When the O_C–V_Si complex in 4H-silicon carbide [P63mc, hexagonal] (4H polytype, charge +1, spin 3/2, on the hexagonal site of C and the quasi-cubic site of Si, about Cs symmetry, nucleus: C with 3 Si at 1.84 to 1.85 Å, with the most spin, mean of 3 alike) is calculated with r2SCAN on HSE06 geometries (remark: a state with opposed spins is lower; not HSE06's ground state), the net spin on the atom (in its Voronoi cell) is 0.756 electrons.
When the point defect Cu_i in m-hafnia (charge +2, spin 1/2, about Ci symmetry, nucleus: Hf with 7 O at 2.04 to 2.20 Å, 2.96 Å from the atom with the most spin, mean of 2 alike) is calculated with PBEsol on HSE06 geometries, the net spin on the atom (in its Voronoi cell) is -0.002 electrons.
We ran HSE06 on the N_O–N_O complex in α-quartz silicon dioxide (charge +1, spin 1/2, about C1 symmetry, nucleus: Si with 3 O at 1.59 to 1.62 Å and 1 N at 1.87 Å, 1.87 Å from the atom with the most spin) and found that its net spin on the atom (in its Voronoi cell) is 0.007 electrons, its net s spin on the atom (in its PAW sphere) is -0.001 electrons, its net p spin on the atom (in its PAW sphere) is -0.001 electrons and its net d spin on the atom (in its PAW sphere) is 0.003 electrons.
When the H_i–O_i complex in silicon (charge 0, spin 1/2, about Cs symmetry, nucleus: Si with 4 Si at 2.35 to 2.36 Å, 5.68 Å from the atom with the most spin, mean of 2 alike) is calculated with HSE06 (remark: this charge is never the stable one; probably depends on the cell's size), the net spin on the atom (in its Voronoi cell) is 0.017 electrons, the net s spin on the atom (in its PAW sphere) is 0.004 electrons and the net p spin on the atom (in its PAW sphere) is 0.004 electrons.
We ran DD-PBE0 on HSE06 geometries on Si on Ga's site next to a vacancy of In in InGaZnO4 [P2/m] (Ga and Zn ordered in rows, charge -1, spin 1/2, on the In site with 6 O at a mean 2.19 Å, about C1 symmetry, nucleus: Si with 4 O at 1.62 to 1.68 Å, part of the defect, 3.82 Å from the atom with the most spin) and found that its net spin on the atom (in its Voronoi cell) is 0.000 electrons.
When Sn on Si's site in Si2N2O [Cmc21] (charge -1, spin 1/2, about C1 symmetry, nucleus: Si with 1 O at 1.61 Å and 3 N at 1.66 to 1.75 Å, 3.07 Å from the atom with the most spin) is calculated with DD-PBE0 on HSE06 geometries (remark: this charge is never the stable one), the net spin on the atom (in its Voronoi cell) is 0.009 electrons.
We ran DD-PBE0 on HSE06 geometries on the point defect Ta_i in beta-silicon nitride (charge 0, spin 1/2, about S6 symmetry, nucleus: Si with 4 N at 1.73 to 1.74 Å, 5.76 Å from the atom with the most spin, mean of 6 alike) and found that its net spin on the atom (in its Voronoi cell) is 0.000 electrons.